{"compound": "4H-carborundum", "system": "Sb-for-Si substitution (Sb_{Si}) (site 1 of 2), 1 in 16", "method": "PET-MAD-S 1.6 (machine-learned potential)", "ΔE_sub [eV]": 3.87}
{"compound": "GaAlAsSb", "space_group": "Cm", "system": "Cd substituting for Ga (next to 2 As and 2 Sb), 1 in 8", "method": "DFT-PBE", "length of lattice vector a [Å]": 15.80, "lattice parameter b [Å]": 4.172, "unit-cell edge length c [Å]": 7.380, "average distance from the dopant site to its 4 nearest neighbors [Å]": 2.717, "ΔV_atom/V_atom [%]": 0.840}
{"compound": "ordered Ga₀.₅Al₀.₅P", "space_group": "P3m1", "system": "neutral P vacancy (V_{P}) (site 6 of 6), 36-atom cell, from the pure elements", "method": "DFT-PBEsol", "formation energy [eV]": 3.40}
{"compound": "trigonal elemental selenium", "space_group": "P3₂21", "method": "r2SCAN+D3(BJ)", "computed largest gap near E_F [eV]": 0.656, "computed energy gap between occupied and unoccupied states [eV]": 0.656, "measured": "band gap 1.8 eV (grey (trigonal))"}
{"compound": "Ag₂S (silver(I) sulfide)", "space_group": "Cmcm", "system": "(0 1 0) face, 14.8 Å film", "method": "PBE+D3(BJ)", "remark": "doubtful: it includes the strain energy of another functional's geometry", "surface energy σ [J/m²]": 0.42}
{"compound": "ordered Zr₀.₅Ti₀.₅Si(0 1 0) surface", "space_group": "Pmn2₁", "system": "20.1 Å film", "method": "DFT-PBE", "remark": "doubtful: it includes the strain energy of another functional's geometry", "surface energy σ [J/m²]": 2.45}
{"compound": "AlNiReLu", "space_group": "F4̄3m", "method": "PET-OMat-S (machine-learned potential)", "volume per atom [Å³ per atom]": 15.9}
{"compound": "Mg₃Ag", "system": "(0001) thin film, about 12 Å thick, with Li for the outermost Ag", "method": "DFT-PBE", "WF [eV]": 3.39}